First-principles data

- GaInPSb [R3m], (11-20) surface, film thickness 8.6 Å: GGA-PBE surface energy σ 0.2 J m⁻²
- C5TaZr4 [I4/mmm], (110) surface, film thickness 9.2 Å: GGA-PBE (remark: doubtful: it includes the strain energy of another functional's geometry) surface energy σ 1.5 J m⁻²
- TaAs2 [C2/m], (110) surface, 9.5 Å film: rSCAN (remark: doubtful: it includes the strain energy of another functional's geometry) surface energy σ 1.4 J m⁻²
- CdHf [P4/nmm], (110) surface, film thickness 4.3 Å: PET-MAD-S 1.6 (machine-learned potential) surface energy σ 1.5 J m⁻²
- rock-salt calcium selenide, (001) surface, film thickness 11.8 Å: GGA-PBE surface energy σ 0.4 J m⁻²
- WAs2 [C2/m], (100) surface, 12.0 Å film: r²SCAN (remark: doubtful: it includes the strain energy of another functional's geometry) surface energy σ 1.2 J m⁻²
- NaZnSb (sodium zinc antimonide) [P4/nmm], (100) surface, film thickness 11.0 Å: PET-OMat-S (machine-learned potential) surface energy σ 0.3 J m⁻²
- orthorhombic PtSi [Pnma], (001) surface, 8.9 Å film: SevenNet-0 (machine-learned potential) surface energy σ 0.8 J m⁻²
- Sr2RuNbO6 [I4/m], (100) surface, 11.1 Å film: RPBE (remark: doubtful: it includes the strain energy of another functional's geometry) surface energy σ 1.1 J m⁻²
- La2O3 [P-3m1], (0001) surface, 5.9 Å film: r²SCAN surface energy σ 0.8 J m⁻²
- AsGaInN [R3m], (11-20) surface, film thickness 3.7 Å: GGA-PBE (remark: doubtful: it includes the strain energy of another functional's geometry) surface energy σ 0.5 J m⁻²
- GaAlO3 [R-3], (0001) surface, 8.9 Å film: GGA-PBEsol (remark: doubtful: it includes the strain energy of another functional's geometry) surface energy σ 1.4 J m⁻²
- double perovskite Ba2MoO6Zn, (110) surface, film thickness 8.7 Å: WC (remark: doubtful: it includes the strain energy of another functional's geometry) surface energy σ 1.0 J m⁻²
- NbO2 (niobium dioxide) [I41/a], (110) surface, film thickness 3.4 Å: PET-MAD-S 1.6+D3(BJ) (machine-learned potential) surface energy σ 1.7 J m⁻²
- TaN (tantalum nitride) [P-6m2], (11-20) surface, film thickness 5.8 Å: PET-OMAD-S (machine-learned potential) surface energy σ 3.0 J m⁻²
- B2 potassium chloride [Pm-3m], (110) surface, film thickness 10.6 Å: r2SCAN+D4 (remark: doubtful: it includes the strain energy of another functional's geometry) surface energy σ 0.3 J m⁻² [measured: KCl (Fm-3m): mean surface energy = 0.11 J/m² (298 K)]